Q: What does LAK give for La2MnHfO6 [P4/mmm] (at 6 GPa)?
A: The N(E) within ~0.2 eV of EF is 0.293 states/eV per atom, the spin polarization around the Fermi energy is -4.45 % and the max. atomic spin moment ms is 3.910 μ_B.

Q: What does DFT (PBEsol) give for α-BiFeO3 (remark: not the ground state)?
A: The N(E) within ~0.2 eV of EF is 0.619 states/eV per atom, the spin polarization around the Fermi energy is -64.71 % and the max. atomic spin moment ms is 2.795 μ_B.
In experiments on it, the ordered moment is 3.8 μB (for Fe, approximate).

Q: What does DFT (PBE) give for Pb2TiMoO6 [P4/mmm] (on the lattice of Ba2TiMoO6)?
A: The N(E) within ~0.2 eV of EF is 0.323 states/eV per atom.

Task: estimate the WC result for Hf2TiN3 [P-3m1].
Answer: N(E) within ~0.2 eV of EF 0.336 states/eV per atom